[DD-PBE0 + transition-state theory with r²SCAN prefactors] missing oxygen atom in a low-density amorphous InGaZnO4 network of 4.75 g/cm³, S6 (168-atom structural model) (remark: a learned potential made the glass; not checked against measurements): log₁₀ D_q (cm² s⁻¹), q = +2, at 100 °C = -27.0, log₁₀ D_q (cm² s⁻¹), q = +2, at 200 °C = -21.4, log₁₀ D_q (cm² s⁻¹), q = +2, at 300 °C = -17.7, log₁₀ D_q (cm² s⁻¹), q = +2, at 400 °C = -15.2